Simulation summary

Q: What does r2SCAN give for Na5Zr2F13 (space group C2/m, monoclinic)?
A: The heat of formation is -3.59 eV per atom.

Task: estimate the r2SCAN result for TiTaSe (space group P4/nmm).
Answer: heat of formation -0.85 eV per atom

Q: What does HSE06 give for Ag2GaBTe4 (space group I-4, tetragonal)?
A: The calculated smallest direct gap is 1.61 eV, the crystallographic density D_x is 6.09 g cm⁻³ and the energy relative to competing phases is 83 meV/atom.

Q: What does HSE06 give for Mg3HgTe4 (space group R3m, rhombohedral)?
A: The calculated smallest direct gap is 1.49 eV.

Q: What does strained cells' levels (r²SCAN, without spin-orbit coupling) give for Ag2SnCl6 (space group Pnnm) (temperature: 900, bands: hse06, carriers: holes, doping: 19)?
A: The hole deformation potential Ξ_h is 3.2 eV.

Q: What does r2SCAN give for Hf4BN3 (space group Pm-3m, cubic)?
A: The majority-minus-minority spin polarisation of the current is 0.00 %, the lowest plasma frequency ω_p along any direction is 5.73 eV, the max. eigenvalue of the ω_p tensor is 5.73 eV, the product of bulk resistivity and electron mean free path is 12.0 10⁻¹⁶ Ω m², the minimum ρλ over the transport axes is 12.0 10⁻¹⁶ Ω m² and the resistivity times electron mean free path along the axis where the product is largest is 12.0 10⁻¹⁶ Ω m².

Q: What does r2SCAN give for InAlO3 (space group P63/mmc, hexagonal) (temperature: 300, carriers: holes, doping: 19)?
A: The hole drift mobility along the second-best axis at room temperature from AMSET is 10 cm2/V·s, the relative contribution of polar optical phonons to hole scattering in the pure crystal at room temperature is 96 %, the polar optical phonon scattering rate of holes in the pure crystal at room temperature is 59.2 per ps, the AMSET-calculated mobility at room temperature for a hole concentration of 10¹⁹ cm⁻³ is 8 cm2/V·s, the hole conductivity σ_p from AMSET (10¹⁹ holes/cm³, 300 K) is 13 S/cm and the p-type PF_max (AMSET, best axis, 300 K) is 16.4 μW/(cm K²).

Q: What does r²SCAN+rVV10 give for scheelite-type YVO4 (space group I41/a)?
A: The highest AO figure of merit for longitudinal acoustic waves is 1.14 10⁻¹⁵ s³/kg, the highest value of the Brillouin figure n⁷p²/(ρv) is 110 10⁻⁹ m² s/kg, the pressure coefficient of the mean refractive index is 3.10 10⁻³ per GPa and the stress-optical constant C_max is 2.90 per TPa.